When HfZr2TiS6O2 (space group C2) is calculated with PBEsol, the hole eff. mass (directional harmonic avg.) is 0.708 m_0.
When Zn3TeSe2 (space group I212121) is calculated with LDA (remark: doubtful), the hole eff. mass (directional harmonic avg.) is 0.328 m_0.
We ran rev-vdW-DF2 on ordered PtSe0.25S1.75 (space group Pm) and found that its hole eff. mass (directional harmonic avg.) is 1.307 m_0 and its formation energy referenced to the R-3m phases of PtS2 and PtSe2 is 2.779 meV atom⁻¹.
When ZnNiY2O6 (space group R-3) is calculated with LDA, the hole eff. mass (directional harmonic avg.) is 2.502 m_0.
We ran rSCAN on ordered Ba0.25Sr0.5Ca0.25O (space group P4/mmm) and found that its hole eff. mass (directional harmonic avg.) is 0.848 m_0.
We ran PBEsol on ordered AgTe0.5S1.5 (space group Cc) and found that its hole eff. mass (directional harmonic avg.) is 0.763 m_0.
When Zn2MgSe3 (space group I-4m2) is calculated with r2SCAN+D3(BJ), the hole eff. mass (directional harmonic avg.) is 0.372 m_0.
When SrAsH (space group P21/m) is calculated with r2SCAN, the hole eff. mass (directional harmonic avg.) is 0.294 m_0.
We ran PBEsol on SnHfO4 (space group Pnc2) (remark: doubtful) and found that its hole eff. mass (directional harmonic avg.) is 2.365 m_0.
When ordered Al0.5In0.25Ga0.25Te0.25Se0.25S0.5 (space group Pm) is calculated with AM05, the hole eff. mass (directional harmonic avg.) is 0.755 m_0.
When PbBrI (space group P-62m) is calculated with HSE06, the hole eff. mass (directional harmonic avg.) is 0.701 m_0.
We ran r2SCAN on TaScCa2O6 (space group Fm-3m) (remark: doubtful) and found that its hole eff. mass (directional harmonic avg.) is 1.283 m_0.
We ran r2SCAN+rVV10 on a sheet of Mg2CoBr6 (space group P-31m) (2 layers) and found that its hole eff. mass (directional harmonic avg.) is 2.385 m_0 and its largest on-site spin moment is 2.595 μB.
We ran r2SCAN on Ga3Ir3TiHf2Ca3 (space group Imm2) and found that its hole eff. mass (directional harmonic avg.) is 0.648 m_0, its G_VRH is 53.93 GPa, its VRH Young's modulus is 142.3 GPa, its formation energy referenced to the F-43m phases of CaTiIrGa and CaHfIrGa is -2.280 meV atom⁻¹, its VRH Poisson's ratio is 0.320 and its speed of sound (longitudinal, polycrystalline) is 4.408 km/s.
When an atomically thin sheet of ZrSnBr6 (space group C2/m) (thickness 1 layer) is calculated with GLLB-SC, the hole eff. mass (directional harmonic avg.) is 0.336 m_0.
We ran r2SCAN+rVV10 on CoSr3C3PN2 (space group Pm) and found that its hole eff. mass (directional harmonic avg.) is 2.480 m_0.
When AlCaAsO (space group P63mc) is calculated with HSE06, the hole eff. mass (directional harmonic avg.) is 0.324 m_0.
When ordered Mg0.25Cd0.5Hg0.25Te (space group R3m) is calculated with WC, the hole eff. mass (directional harmonic avg.) is 0.120 m_0.
When Rh3LiNa2S6 (space group R-3) is calculated with PBEsol, the hole eff. mass (directional harmonic avg.) is 1.292 m_0, the G_VRH is 36.93 GPa, the VRH Young's modulus is 94.91 GPa, the largest normal-mode wavenumber at the simulation cell's Brillouin-zone center is 352.1 cm^-1, the formation energy referenced to the P-3m1 phases of LiRhS2 and NaRhS2 is 13.96 meV atom⁻¹ and the VRH Poisson's ratio is 0.285.
When GaB4AsP3Sb (space group P1) is calculated with HSE06, the hole eff. mass (directional harmonic avg.) is 0.309 m_0 and the formation energy referenced to the I-4 phases of GaB4P4Sb and GaB4As4Sb is 2.168 meV atom⁻¹.
We ran LAK on ordered LiHf0.25Ti0.75RhPb (space group P-43m) (remark: doubtful) and found that its hole eff. mass (directional harmonic avg.) is 0.730 m_0.
When CaRb2H4 (space group I4/mmm) is calculated with r2SCAN, the hole eff. mass (directional harmonic avg.) is 1.692 m_0.
We ran PBEsol on Os2SiGe (space group P21) (remark: doubtful) and found that its hole eff. mass (directional harmonic avg.) is 1.014 m_0.
We ran PBEsol on ordered In0.5Al0.5P0.25As0.75 (space group P-4m2) and found that its hole eff. mass (directional harmonic avg.) is 0.149 m_0.
When LaSc3Lu4S12 (space group Pm) is calculated with PBEsol, the hole eff. mass (directional harmonic avg.) is 0.535 m_0 and the formation energy referenced to the Pnma phases of LaLuS3 and ScLuS3 is 13.45 meV atom⁻¹.
We ran rVV10 on YGaN2 (space group P3m1) (remark: doubtful) and found that its hole eff. mass (directional harmonic avg.) is 1.659 m_0.
When RuCs2O2Cl4 (space group I4/mmm) is calculated with PBEsol, the hole eff. mass (directional harmonic avg.) is 3.346 m_0.
When an atomically thin sheet of Pb2CaO2Cl2 (space group C2/m) (2L) is calculated with rVV10 (remark: doubtful), the hole eff. mass (directional harmonic avg.) is 5.059 m_0.
When nickel metavanadate (space group Amm2) is calculated with r2SCAN+rVV10 (remark: doubtful), the hole eff. mass (directional harmonic avg.) is 1.740 m_0.
We ran LDA on Sc4PbBa2O9 (space group R-3m) and found that its hole eff. mass (directional harmonic avg.) is 1.293 m_0.
We ran r2SCAN+D3(BJ) on PtHf2S2TeSe3 (space group Cm) and found that its hole eff. mass (directional harmonic avg.) is 0.307 m_0 and its formation energy referenced to the Cm phases of Hf2PtS2Se4 and Hf2PtS2Te4 is 31.37 meV atom⁻¹.
We ran LDA on Ba2Ca2SbBiS (space group I4mm) (remark: doubtful) and found that its hole eff. mass (directional harmonic avg.) is 0.179 m_0.